Simulation summary

Compound, Symmetry, System, Method, E_vac − E_F [eV]
B2 PdBe, Pm-3m, (100) surface, r2SCAN meta-GGA, 4.40
TbAu2Si2(112), "I4/mmm, #139", -, r2SCAN meta-GGA, 4.55
Pd5Al6(01-12), "P-3m1, #164", -, r2SCAN meta-GGA, 4.50
Zr3GaN(130), "Cmcm, #63", -, r2SCAN meta-GGA, 3.77
BaHg2Sn2(310), "C2/m, #12", -, r2SCAN meta-GGA, 3.78
HfNb5, Cmmm, (131) surface, r2SCAN meta-GGA, 4.51
YNi3, R-3m, (01-12) surface, r2SCAN meta-GGA, 3.68
Zr2TcCo(111), "Fm-3m, #225", -, r2SCAN meta-GGA, 3.45